1. SnAg2AsSe4 in P1, neutral Se vacancy defect (next to 3 Ag, 1 As and 2 Sn), calculated in a cell of 32 atoms: optB88-vdW DOS within ~0.4 eV of EF 0.287 states/eV per atom
2. In2AlSb3 (indium aluminum antimonide) in Cm, (010) surface, film thickness 11.5 Å: DFT-HSE06 (remark: doubtful: it includes the strain energy of another functional's geometry) γ_surf 0.32 J/m^2
3. SrAg4Ge2 (strontium silver germanide) in P2/m, neutral O interstitial, calculated in a cell of 28 atoms: DFT-r2SCAN maximum atomic displacement in the host lattice 0.205 Å
4. Hf2MoPd intermetallic in Fm-3m, neutral Hf antisite on the Mo site, calculated in a cell of 32 atoms: DFT-r2SCAN DOS within ~0.4 eV of EF 0.590 states/eV per atom
5. Zr2Pd2AlSb (zirconium palladium aluminum antimonide) in I-42d: SevenNet-l3i5 (machine-learned potential) GH 36.28 GPa, aggregate Young's modulus Y (VRH) 99.33 GPa, C11 175.3 GPa, C12 101.9 GPa, C13 101.1 GPa, C33 178.0 GPa
6. BaLaAu2Sn2 in P-3m1, (11-20) surface, 9.6 Å film: r2SCAN+SOC DOS within ~0.2 eV of EF 0.419 states/eV per atom
7. KBiS2 (potassium bismuth sulfide) in P-3m1, (10-10) surface, film thickness 7.0 Å: DFT-r2SCAN average nearest-neighbor distance 2.725 Å, geometric slab thickness excluding atomic radii 5.528 Å, shortest interatomic contact 2.539 Å
8. Al2In4P3As3 in R3, neutral P antisite on the As site (site 2 of 3), supercell size: 24 atoms, reference: pure elements: DFT-PBEsol formation energy E_f -0.16 eV
9. Zr4C2TeSe in P-6m2: HISS DOS within ~0.4 eV of EF 0.187 states/eV per atom
10. Mg8Bi intermetallic in I4/mmm, (101) surface, film thickness 12.1 Å: r2SCAN+D3(BJ) DOS within ~0.2 eV of EF 0.447 states/eV per atom
11. Rb2Sb2Al2O7 in P-3m1, N substituting for O (5-fold site), 1 in 14: DFT-PBEsol total magnetic moment per cell 1 μB, highest spin moment of any atom 0.511 μB
12. Be2Zn5Hg3Te10 (beryllium zinc mercury telluride) in Pm: DFT-PBEsol average volume per atom 28.6 A^3/atom